Calculations on Ti₂F (R3̄m, rhombohedral) with r²SCAN (remark: the magnetic order is undecided) yield a magnetic moment per atom of 0.0 μB/atom.
Calculations on CaLa₂Rh₄Ge₃ (P4̄m2, tetragonal) with r²SCAN yield a magnetic moment per atom of 0.0 μB/atom.
With r²SCAN, we obtain for MgFe₂PdO₆ (R3, rhombohedral) a magnetic moment per atom of 0.0 μB/atom.
Calculations on PrIrBr (P3̄m1, trigonal) with r2SCAN+D4 (remark: 4f moments left out) yield a magnetic moment per atom of 0.0 μB/atom.
Calculations on La₄NiSi₅O₁₈ (Pm, monoclinic) with r²SCAN (remark: the magnetic order is undecided) yield a magnetic moment per atom of 0.1 μB/atom.
Calculations on SrGaAlSe₄ (P4/nbm, tetragonal) with r2SCAN+rVV10 yield a magnetic moment per atom of 0.0 μB/atom.
With r²SCAN, we obtain for Er₅Ru₁₉P₁₂ (P6̄2m, hexagonal) (remark: 4f moments left out) a magnetic moment per atom of 0.0 μB/atom.
With HSE06, we obtain for KNb₃O₈ (Cmcm, orthorhombic) a magnetic moment per atom of 0.0 μB/atom.
With r²SCAN, we obtain for Ge2BSb (I-42d) a magnetic moment per atom of 0.0 μB/atom.
With r2SCAN+rVV10, we obtain for Ca3Si2O6(OH)2·2H2O (Cc) a magnetic moment per atom of 0.0 μB/atom.
Calculations on Tl₃ErSe₃ (R3̄, rhombohedral) with r²SCAN (remark: 4f moments left out) yield a magnetic moment per atom of 0.0 μB/atom.
Calculations on La₈Sn₅Bi (I4̄, tetragonal) with r2SCAN+rVV10 yield a magnetic moment per atom of 0.0 μB/atom.